[DFT (r2SCAN)] tetragonal AgAu4Pt4 in I4/mmm: 11 component of the elastic stiffness tensor in Voigt notation = 236 GPa, 12 component of the elastic stiffness tensor in Voigt notation = 157 GPa, 13 component of the elastic stiffness tensor in Voigt notation = 178 GPa, 33 component of the elastic stiffness tensor in Voigt notation = 224 GPa, 44 component of the elastic stiffness tensor in Voigt notation = 66.7 GPa, 66 component of the elastic stiffness tensor in Voigt notation = 21.5 GPa
[DFT (r2SCAN)] tetragonal Ag2Ba2NiO2Se2 in I4/mmm: ab-plane effective electron mass = 1.9 m0, electron effective mass along the c axis = 0.49 m0
[DFT (r2SCAN)] monoclinic Bi2Pd8Si in C2/m: orbital-resolved DOS at EF for Pd 4d (eV⁻¹ per Pd atom) = 0.26, orbital-resolved DOS at EF for Si 3p (eV⁻¹ per Si atom) = 0.28, orbital-resolved DOS at EF for Bi 6s (eV⁻¹ per Bi atom) = 0.063, orbital-resolved DOS at EF for Bi 6p (eV⁻¹ per Bi atom) = 0.49
[r²SCAN+rVV10 shifted to the HSE06 gap] monoclinic AsFrSe3 in P21: refractive index extrapolated to infinite wavelength = 2.47, optical dielectric constant = 6.08, real part of the complex refractive index at 589 nm = 2.93, static electronic birefringence = 0.325, birefringence (λ = 589 nm) = 0.686, direct absorption onset at α = 1 μm⁻¹ = 2.16 eV
[DFT (r2SCAN)] Sr2PdAu3Ga4 in P-4m2: shear modulus = 23.0 GPa, Young modulus = 62.8 GPa, Poisson's ratio = 0.37, D_calc = 9.09 g/cm³, bulk modulus −V(∂P/∂V) = 78.8 GPa, universal elastic anisotropy index = 1.0
[hybrid DFT (HSE06)] triclinic C16H11Cl3O5 in P-1: computed E_gap = 2.2 eV
[hybrid DFT (HSE06)] Cs2LiYBr6 in R-3m: computed min. direct gap = 5.29 eV, computed band gap with SOC = 5.23 eV [observed: Cs2LiYBr6 (Fm-3m): band gap 5.7 eV]
[DFT (r2SCAN)] monoclinic N3Sc2Ti4Zn3 in C2/c: N 2p electron count per atom (filled states) = 4.2, DOS-weighted average of E − EF over occupied N 2p states = -5.03 eV
[r²SCAN + spin-orbit coupling] rhombohedral Na4O8Rh3Sc in R-3m: spin splitting ΔEVB = 0.00 meV, valence-band spin-splitting constant = 0.00 eV Å, conduction-band spin splitting = 0.00 meV, conduction-band spin-splitting coefficient α = 0.00 eV Å
[r²SCAN+rVV10] rhombohedral As3La8Se5 in R-3m: average volume of lanthanum atoms by Bader partitioning = 23.3 Å³, average volume of arsenic atoms by Bader partitioning = 34.6 Å³, average volume of selenium atoms by Bader partitioning = 33.6 Å³
[r²SCAN+rVV10] Rb2NaNp3S8 in Pc: barycentre of the filled part of the S 3p band referenced to the valence band edge Ev = -1.97 eV
[DFT (r2SCAN)] Ta2Pt in Fmmm: plasma frequency = 5.77 eV, root-mean-square Fermi velocity = 4.94 ×10⁵ m/s, product of resistivity and mean free path = 7.91 ×10⁻¹⁶ Ω m², minimum plasma frequency = 5.19 eV, ħω_p (max) = 6.73 eV, best-axis ρλ = 5.53 ×10⁻¹⁶ Ω m²